layer of adsorbed (CH3)3CN on β-Mo2N(001) with mixed Mo/N termination, 1.08 nm² cell by r²SCAN+rVV10//rev-vdW-DF2 (remark: not checked against measurements; a forced packing, past saturation) → average formation energy ΔE_form per adsorbed species at 4.6 adsorbates/nm², with gaseous CH4, NH3 and H2 as references 2.73 eV, average formation energy ΔE_form per adsorbed species at 5.6 adsorbates/nm², with gaseous CH4, NH3 and H2 as references 3.57 eV
SiH2SiH2(ads) on NiSi(111) with Ni/Si termination by optB88-vdW//rev-vdW-DF2 (remark: the same calculation in rev-vdW-DF2 missed its lab check) → formation energy w.r.t. SiH4(g) + H2(g) -1.18 eV
alpha-quartz O2Si, C on the O site paired with C on the O site, charge -1, spin 1/2, about C1 symmetry, nucleus: Si with 3 O at 1.63 to 1.66 Å and 1 C at 1.81 Å, 1.81 Å from the atom with the most spin by DD-PBE0 on HSE06 geometries (remark: the isotropic part lacks core polarization) → isotropic ²⁹Si hyperfine parameter A_iso 19.6 MHz, A_dip(²⁹Si) (A∥ = A_iso + 2A_dip) -4.57 MHz
gas-phase silylation InCp + SiH4 → In(SiH3) + CpH by PBE0-D3(BJ)//ωB97X-D3(BJ) (remark: not checked against measurements) → heat of reaction ΔH at 298 K 143.9 kJ mol⁻¹
amorphous indium gallium zinc oxide with an atomic ratio of In:Ga:Zn = 2:1:2, O atom (bonded to 2 In and 2 Zn at 1.94 to 2.45 Å), defect-free, quenched sample 1 by r²SCAN with semicore states (remark: such values missed their lab check; a learned potential made the glass; the sign means little, as η is near 1) → ¹⁷O quadrupole coupling C_Q (eQV_zz/h) -0.78 MHz
AlMe3 adsorbed on bare anatase TiO2(001), coverage 0.78 per nm², reacted: split into AlCH3 (on O) and 2 × CH3 (on Ti), 2 Al-C bonds opened by RPBE-D3//r²SCAN+rVV10 (remark: not checked against measurements; the real surface's reconstruction is left out; counts from the monomer, though the vapour can be largely dimers; other products may be lower) → reactive chemisorption energy, gas-phase reference (negative = exothermic) -3.62 eV
Si(100)-(2×1), with one Cl on each dimer atom, reaction Cl* + SiH4 → H* + SiH3Cl, 1.18 nm² cell, gas at 10 Pa by transition-state theory on HSE06-D3(BJ)//r²SCAN+rVV10 (remark: r2SCAN+rVV10 missed its lab check on sticking probabilities) → Arrhenius activation energy referenced to the adsorbed state at 250 °C 1.50 eV, log k (base 10, k in s⁻¹) for the surface reaction from the adsorbed state at 250 °C -4.0, log10 of the reverse rate constant in s⁻¹ at 250 °C -0.3, log10 of the reactive sticking coefficient at 250 °C -16.6
gaseous (diethylamino)trimethylsilane (SiMe3(NEt2)), Si atom (bonded to N and 3 C), isolated molecule by r²SCAN on r²SCAN+rVV10 geometries → Bader effective charge of silicon in the ground state 2.88 e, Si Bader charge (core-hole state, incl. hole charge) 2.22 e
the second transition state in the aqueous cleavage of the Si-Si bond of Si(SiH3)2(OH)-SiH3 (a cluster model of silicon) by OH⁻ with N(CH3)4⁺, 3 further explicit waters, etchant at 1 mol/L, its parts already together, associative path; at this point: Si-Si breaks by ωB97M-V/SMD//B3LYP-D4 → Si-Si Wiberg bond order (bond to the leaving group) 0.07, IAO partial charge of the central Si 1.05 e, leaving Si atom charge (IAO) -0.29 e
otherwise uncovered germanium (001) surface with 2×1 periodicity, reaction In(CH3)2* → InCH3* + CH3* (decomposition of an adsorbed fragment; the group's CH3 moves to a surface Ge atom that is bonded to its site, and its In atom bonds to a surface Ge atom that is two bonds from its site) at neighbouring atoms of two dimers in one row (Ge-In(CH3)2 and Ge-CH3), 2.56 nm² cell by r²SCAN+rVV10 (remark: not checked against measurements; the surface rearranged as it relaxed) → net energy change on reaction, ΔE -0.94 eV
gas-phase dissociative ionization e⁻ + SiMeCl3 → SiCl3⁺ + CH3 + 2 e⁻ by PBE0-D3(BJ)//ωB97X-D3(BJ) (remark: not checked against measurements) → thermodynamic threshold (T = 0 K) 11.81 eV
wurtzite Al0.75Sc0.25N with Ca on 8.33% of the cation sites and Zr on 8.33% of the cation sites, stress-free, one quasi-random Al28Sc12Zr4Ca4N48 cell, single domain by PBEsol (remark: not checked against measurements) → stiffness matrix element C11 260 GPa, stiffness matrix element C12 145 GPa, stiffness matrix element C13 128 GPa, stiffness matrix element C33 164 GPa, stiffness matrix element C44 89 GPa